Calculated properties

We ran r2SCAN on a free-standing 1.1 nm thick (100) film of CoSi (space group P213) (20 atomic layers, both faces Co/Si-terminated and cut 1.32 Å above the next Co/Si layer, 300 K, current along the less conductive in-plane <100> axis) (remark: not checked against measurements; magnetic here, unlike the bulk, perhaps spuriously; functionals differ widely on its moments) and found that its conductance per unit width in the ballistic limit is 1.67 G₀/nm, its ballistic Landauer conductance per cross-sectional area G/A is 0.118 ×10¹⁵ S/m², its bulk-normalized ballistic conductance per area is 1.80, its fraction of bulk conductivity at the same constant scattering time is 1.29 and its ratio of majority-spin to total ballistic conductance is 75 %.
We ran r2SCAN on a free-standing (110) slab, 2.32 nm thick, of iridium (space group Fm-3m, cubic) (17 atomic layers, 300 K, current along [001]) (remark: not checked against measurements) and found that its ballistic conductance per unit width for a Fermi level shift of -0.2 eV is 34.5 G₀/nm, its ballistic conductance per unit width for a Fermi level shift of -0.1 eV is 36.5 G₀/nm, its ballistic conductance per unit width for a Fermi level shift of +0.1 eV is 38.6 G₀/nm and its ballistic conductance per unit width for a Fermi level shift of +0.2 eV is 40.8 G₀/nm.
When a free-standing (110) slab, 0.94 nm thick, of tantalum (space group Im-3m, cubic) (4 atomic layers, 300 K, current along [1-1-1]) is calculated with r2SCAN (remark: not checked against measurements), the conductance per unit width in the ballistic limit is 15.2 G₀/nm, the ballistic Landauer conductance per cross-sectional area G/A is 1.26 ×10¹⁵ S/m², the bulk-normalized ballistic conductance per area is 0.740 and the fraction of bulk conductivity at the same constant scattering time is 0.612.
When a free-standing (111) slab, 1.53 nm thick, of cobalt disilicide (space group Fm-3m, cubic) (15 atomic layers, both faces Si-terminated and cut 0.77 Å above the next Co layer, 300 K, current along [1-21]) is calculated with PBEsol on rescaled r²SCAN geometries (remark: not checked against measurements), the ballistic conductance per unit width for a Fermi level shift of -0.2 eV is 16.8 G₀/nm, the ballistic conductance per unit width for a Fermi level shift of -0.1 eV is 16.0 G₀/nm, the ballistic conductance per unit width for a Fermi level shift of +0.1 eV is 15.0 G₀/nm and the ballistic conductance per unit width for a Fermi level shift of +0.2 eV is 13.1 G₀/nm.
We ran PBEsol + non-self-consistent spin-orbit coupling on rescaled r²SCAN geometries on a free-standing (001) slab, 0.39 nm thick, of molybdenum disilicide (space group I4/mmm, tetragonal) (3 atomic layers, both faces Si-terminated and cut 1.29 Å above the next Mo layer, 300 K, current along [010]) (remark: not checked against measurements; the relaxation wasn't fully converged; functionals differ widely on its moments; run without spin, though it may be magnetic) and found that its conductance per unit width in the ballistic limit is 8.03 G₀/nm, its ballistic Landauer conductance per cross-sectional area G/A is 1.60 ×10¹⁵ S/m², its bulk-normalized ballistic conductance per area is 13.6 and its fraction of bulk conductivity at the same constant scattering time is 10.1.
We ran RPBE on rescaled r²SCAN geometries on a free-standing (100) slab, 1.02 nm thick, of scandium trialuminide (space group Pm-3m, cubic) (5 atomic layers, both faces Al-terminated, with 6 O atoms/nm² adsorbed in an ordered layer on the top face, 300 K, current along [010]) (remark: not checked against measurements) and found that its conductance per unit width in the ballistic limit is 5.60 G₀/nm, its ballistic Landauer conductance per cross-sectional area G/A is 0.420 ×10¹⁵ S/m², its bulk-normalized ballistic conductance per area is 0.731, its fraction of bulk conductivity at the same constant scattering time is 0.624 and its ballistic conductance normalised by that of the bare film for the same transport direction is 0.779.
We ran RPBE on rescaled r²SCAN geometries on a free-standing (111) slab, 1.15 nm thick, of aluminum (space group Fm-3m, cubic) (5 atomic layers, with 7.3 F atoms/nm² adsorbed in an ordered layer on the top face, 300 K, current along [10-1]) (remark: not checked against measurements) and found that its ballistic conductance per unit width for a Fermi level shift of -0.2 eV is 14.2 G₀/nm, its ballistic conductance per unit width for a Fermi level shift of -0.1 eV is 14.8 G₀/nm, its ballistic conductance per unit width for a Fermi level shift of +0.1 eV is 16.4 G₀/nm and its ballistic conductance per unit width for a Fermi level shift of +0.2 eV is 16.9 G₀/nm.
We ran r2SCAN on a free-standing (010) slab, 0.91 nm thick, of titanium monosilicide (space group Pnma, orthorhombic) (5 atomic layers, 300 K, current along [100]) (remark: not checked against measurements; very sensitive to the Fermi level) and found that its ballistic conductance per unit width for a Fermi level shift of -0.2 eV is 3.48 G₀/nm, its ballistic conductance per unit width for a Fermi level shift of -0.1 eV is 2.87 G₀/nm, its ballistic conductance per unit width for a Fermi level shift of +0.1 eV is 3.00 G₀/nm and its ballistic conductance per unit width for a Fermi level shift of +0.2 eV is 4.38 G₀/nm.
We ran PBEsol on rescaled r²SCAN geometries on a free-standing (110) slab, 0.63 nm thick, of ruthenium aluminide (space group Pm-3m, cubic) (3 atomic layers, with 7.9 O atoms/nm² adsorbed in an ordered layer on the top face, 300 K, current along [001]) (remark: not checked against measurements; functionals differ widely on its moments) and found that its ballistic conductance per unit width for a Fermi level shift of -0.2 eV is 11.4 G₀/nm, its ballistic conductance per unit width for a Fermi level shift of -0.1 eV is 10.7 G₀/nm, its ballistic conductance per unit width for a Fermi level shift of +0.1 eV is 9.00 G₀/nm and its ballistic conductance per unit width for a Fermi level shift of +0.2 eV is 8.35 G₀/nm.
We ran r2SCAN on a free-standing (111) slab, 0.84 nm thick, of AlPt (space group P213, cubic) (12 atomic layers, unlike faces with the top one Pt-terminated and cut 0.87 Å above the next Al layer, 300 K, current along [1-21]) (remark: not checked against measurements) and found that its conductance per unit width in the ballistic limit is 3.47 G₀/nm, its ballistic Landauer conductance per cross-sectional area G/A is 0.319 ×10¹⁵ S/m², its bulk-normalized ballistic conductance per area is 1.59 and its fraction of bulk conductivity at the same constant scattering time is 0.866.
We ran RPBE on rescaled PBEsol geometries on a free-standing (111) slab, 0.2 nm thick, of cobalt (space group Fm-3m, cubic) (1 atomic layer, 300 K, current along [10-1]) (remark: not checked against measurements) and found that its ballistic conductance per unit width for a Fermi level shift of -0.2 eV is 7.29 G₀/nm, its ballistic conductance per unit width for a Fermi level shift of -0.1 eV is 7.51 G₀/nm, its ballistic conductance per unit width for a Fermi level shift of +0.1 eV is 8.25 G₀/nm and its ballistic conductance per unit width for a Fermi level shift of +0.2 eV is 8.25 G₀/nm.
When a free-standing (010) slab, 0.4 nm thick, of Ru2Si (space group Pnma, orthorhombic) (2 atomic layers, 300 K, current along [001]) is calculated with r2SCAN (remark: not checked against measurements; very sensitive to the Fermi level), the ballistic conductance per unit width for a Fermi level shift of -0.2 eV is 2.97 G₀/nm, the ballistic conductance per unit width for a Fermi level shift of -0.1 eV is 2.22 G₀/nm, the ballistic conductance per unit width for a Fermi level shift of +0.1 eV is 2.81 G₀/nm and the ballistic conductance per unit width for a Fermi level shift of +0.2 eV is 4.16 G₀/nm.
We ran RPBE on rescaled r²SCAN geometries on a free-standing (110) slab, 1.12 nm thick, of molybdenum (space group Im-3m, cubic) (5 atomic layers, with 7.1 F atoms/nm² adsorbed in an ordered layer on the top face, 300 K, current along [1-1-1]) (remark: not checked against measurements) and found that its conductance per unit width in the ballistic limit is 15.0 G₀/nm, its ballistic Landauer conductance per cross-sectional area G/A is 1.04 ×10¹⁵ S/m², its bulk-normalized ballistic conductance per area is 0.851, its fraction of bulk conductivity at the same constant scattering time is 0.588 and its ballistic conductance normalised by that of the bare film for the same transport direction is 0.765.
We ran RPBE on rescaled r²SCAN geometries on a free-standing 2.38 nm thick (0001) film of Os (space group P63/mmc) (11 atomic layers, 300 K, current along [1-100]) (remark: not checked against measurements) and found that its conductance per unit width in the ballistic limit is 38.0 G₀/nm, its ballistic Landauer conductance per cross-sectional area G/A is 1.23 ×10¹⁵ S/m², its bulk-normalized ballistic conductance per area is 1.10 and its fraction of bulk conductivity at the same constant scattering time is 0.977.
When a free-standing (100) slab, 0.72 nm thick, of copper (space group Fm-3m, cubic) (4 atomic layers, with 7.8 H atoms/nm² adsorbed in an ordered layer on the top face, 300 K, current along [011]) is calculated with RPBE on rescaled r²SCAN geometries (remark: not checked against measurements), the conductance per unit width in the ballistic limit is 5.64 G₀/nm, the ballistic Landauer conductance per cross-sectional area G/A is 0.595 ×10¹⁵ S/m², the bulk-normalized ballistic conductance per area is 0.532, the fraction of bulk conductivity at the same constant scattering time is 0.343 and the ballistic conductance normalised by that of the bare film for the same transport direction is 0.528.
We ran PBEsol on rescaled r²SCAN geometries on a free-standing (001) slab, 0.59 nm thick, of niobium arsenide (space group I41md, tetragonal) (4 atomic layers, unlike faces with the top one Nb-terminated, with 8.3 N atoms/nm² adsorbed in an ordered layer on the top face, 300 K, current along the less conductive in-plane <100> axis) (remark: not checked against measurements) and found that its ballistic conductance per unit width for a Fermi level shift of -0.2 eV is 5.07 G₀/nm, its ballistic conductance per unit width for a Fermi level shift of -0.1 eV is 6.03 G₀/nm, its ballistic conductance per unit width for a Fermi level shift of +0.1 eV is 4.02 G₀/nm and its ballistic conductance per unit width for a Fermi level shift of +0.2 eV is 3.30 G₀/nm.
We ran r2SCAN on a free-standing (111) slab, 0.66 nm thick, of rhodium (space group Fm-3m, cubic) (3 atomic layers, with 8 F atoms/nm² adsorbed in an ordered layer on the top face, 300 K, current along [10-1]) (remark: not checked against measurements) and found that its conductance per unit width in the ballistic limit is 13.4 G₀/nm, its ballistic Landauer conductance per cross-sectional area G/A is 1.58 ×10¹⁵ S/m², its bulk-normalized ballistic conductance per area is 0.681, its fraction of bulk conductivity at the same constant scattering time is 0.474 and its ballistic conductance normalised by that of the bare film for the same transport direction is 0.758.
When a free-standing (10-10) slab, 0.7 nm thick, of ruthenium (space group P63/mmc, hexagonal) (6 atomic layers, both faces Ru-terminated and cut 0.78 Å above the next layer, with 8.7 Cl atoms/nm² adsorbed in an ordered layer on the top face, 300 K, current along [1-210]) is calculated with RPBE on rescaled r²SCAN geometries (remark: not checked against measurements; functionals differ widely on its moments; the adsorbed atoms are so close that they probably repel and overlap), the ballistic conductance per unit width for a Fermi level shift of -0.2 eV is 12.5 G₀/nm, the ballistic conductance per unit width for a Fermi level shift of -0.1 eV is 13.3 G₀/nm, the ballistic conductance per unit width for a Fermi level shift of +0.1 eV is 11.6 G₀/nm and the ballistic conductance per unit width for a Fermi level shift of +0.2 eV is 10.8 G₀/nm.
When a free-standing 0.32 nm thick (11-20) film of Pd2Si (space group P-62m) (5 atomic layers, unlike faces with the top one Pd-terminated and cut 0.44 Å above the next Pd layer, 300 K, current along [1-100]) is calculated with RPBE on rescaled r²SCAN geometries (remark: not checked against measurements), the conductance per unit width in the ballistic limit is 1.87 G₀/nm, the ballistic Landauer conductance per cross-sectional area G/A is 0.443 ×10¹⁵ S/m², the bulk-normalized ballistic conductance per area is 1.25 and the fraction of bulk conductivity at the same constant scattering time is 0.710.
When a free-standing (001) slab, 1.19 nm thick, of platinum silicide (space group Pnma, orthorhombic) (16 atomic layers, both faces Si-terminated and cut 0.66 Å above the next Pt layer, 300 K, current along [010]) is calculated with PBEsol + non-self-consistent spin-orbit coupling on rescaled r²SCAN geometries (remark: not checked against measurements), the ballistic conductance per unit width for a Fermi level shift of -0.2 eV is 8.06 G₀/nm, the ballistic conductance per unit width for a Fermi level shift of -0.1 eV is 7.45 G₀/nm, the ballistic conductance per unit width for a Fermi level shift of +0.1 eV is 6.77 G₀/nm and the ballistic conductance per unit width for a Fermi level shift of +0.2 eV is 7.52 G₀/nm.
We ran r2SCAN on a free-standing (110) slab, 1.06 nm thick, of AlIr (space group Pm-3m, cubic) (5 atomic layers, with 7.9 F atoms/nm² adsorbed in an ordered layer on the top face, 300 K, current along [001]) (remark: not checked against measurements) and found that its ballistic conductance per unit width for a Fermi level shift of -0.2 eV is 9.87 G₀/nm, its ballistic conductance per unit width for a Fermi level shift of -0.1 eV is 9.56 G₀/nm, its ballistic conductance per unit width for a Fermi level shift of +0.1 eV is 8.87 G₀/nm and its ballistic conductance per unit width for a Fermi level shift of +0.2 eV is 7.96 G₀/nm.
We ran RPBE on rescaled r²SCAN geometries on a free-standing (111) slab, 1.07 nm thick, of nickel monoaluminide (space group Pm-3m, cubic) (13 atomic layers, both faces Al-terminated, with 7.1 O atoms/nm² adsorbed in an ordered layer on the top face, 300 K, current along [1-21]) (remark: not checked against measurements) and found that its ballistic conductance per unit width for a Fermi level shift of -0.2 eV is 6.54 G₀/nm, its ballistic conductance per unit width for a Fermi level shift of -0.1 eV is 7.22 G₀/nm, its ballistic conductance per unit width for a Fermi level shift of +0.1 eV is 6.46 G₀/nm and its ballistic conductance per unit width for a Fermi level shift of +0.2 eV is 6.80 G₀/nm.
When a free-standing 0.62 nm thick (100) film of Ag (space group Fm-3m) (3 atomic layers, 300 K, current along [001]) is calculated with RPBE on rescaled r²SCAN geometries (remark: not checked against measurements), the conductance per unit width in the ballistic limit is 7.04 G₀/nm, the ballistic Landauer conductance per cross-sectional area G/A is 0.863 ×10¹⁵ S/m², the bulk-normalized ballistic conductance per area is 1.05 and the fraction of bulk conductivity at the same constant scattering time is 0.932.
When a free-standing 1.75 nm thick (0001) film of MoP (space group P-6m2) (11 atomic layers, both faces Mo-terminated, with 5.5 N atoms/nm² adsorbed in an ordered layer on the top face, 300 K, current along [11-20]) is calculated with PBEsol on rescaled r²SCAN geometries (remark: not checked against measurements), the conductance per unit width in the ballistic limit is 10.6 G₀/nm, the ballistic Landauer conductance per cross-sectional area G/A is 0.472 ×10¹⁵ S/m², the bulk-normalized ballistic conductance per area is 0.752, the fraction of bulk conductivity at the same constant scattering time is 0.406 and the ballistic conductance normalised by that of the bare film for the same transport direction is 0.757.
When a free-standing (100) slab, 1.83 nm thick, of zirconium nitride (space group Fm-3m, cubic) (8 atomic layers, 300 K, current along [011]) is calculated with PBEsol on rescaled r²SCAN geometries (remark: not checked against measurements), the ballistic conductance per unit width for a Fermi level shift of -0.2 eV is 22.8 G₀/nm, the ballistic conductance per unit width for a Fermi level shift of -0.1 eV is 23.5 G₀/nm, the ballistic conductance per unit width for a Fermi level shift of +0.1 eV is 24.6 G₀/nm and the ballistic conductance per unit width for a Fermi level shift of +0.2 eV is 25.9 G₀/nm.
We ran PBEsol on rescaled r²SCAN geometries on a free-standing (010) slab, 1.34 nm thick, of nickel monosilicide (space group Pnma, orthorhombic) (8 atomic layers, 300 K, current along [100]) (remark: not checked against measurements) and found that its ballistic conductance per unit width for a Fermi level shift of -0.2 eV is 8.38 G₀/nm, its ballistic conductance per unit width for a Fermi level shift of -0.1 eV is 9.22 G₀/nm, its ballistic conductance per unit width for a Fermi level shift of +0.1 eV is 10.8 G₀/nm and its ballistic conductance per unit width for a Fermi level shift of +0.2 eV is 10.7 G₀/nm.
When a free-standing 1.05 nm thick (110) film of RhAl (space group Pm-3m) (5 atomic layers, with 8 N atoms/nm² adsorbed in an ordered layer on the top face, 300 K, current along [001]) is calculated with RPBE on rescaled r²SCAN geometries (remark: not checked against measurements; functionals differ widely on its moments), the conductance per unit width in the ballistic limit is 8.37 G₀/nm, the ballistic Landauer conductance per cross-sectional area G/A is 0.608 ×10¹⁵ S/m², the bulk-normalized ballistic conductance per area is 1.27, the fraction of bulk conductivity at the same constant scattering time is 0.890 and the ballistic conductance normalised by that of the bare film for the same transport direction is 0.929.
We ran r²SCAN on rescaled PBEsol geometries on a free-standing (111) slab, 1.36 nm thick, of platinum (space group Fm-3m, cubic) (6 atomic layers, 300 K, current along [1-21]) (remark: not checked against measurements) and found that its conductance per unit width in the ballistic limit is 30.3 G₀/nm, its ballistic Landauer conductance per cross-sectional area G/A is 1.72 ×10¹⁵ S/m², its bulk-normalized ballistic conductance per area is 0.835 and its fraction of bulk conductivity at the same constant scattering time is 0.753.
We ran r2SCAN on a free-standing (111) slab, 2.18 nm thick, of nickel disilicide (space group Fm-3m, cubic) (21 atomic layers, both faces Si-terminated and cut 0.78 Å above the next Ni layer, 300 K, current along [1-21]) (remark: not checked against measurements) and found that its ballistic conductance per unit width for a Fermi level shift of -0.2 eV is 12.2 G₀/nm, its ballistic conductance per unit width for a Fermi level shift of -0.1 eV is 12.7 G₀/nm, its ballistic conductance per unit width for a Fermi level shift of +0.1 eV is 15.2 G₀/nm and its ballistic conductance per unit width for a Fermi level shift of +0.2 eV is 15.8 G₀/nm.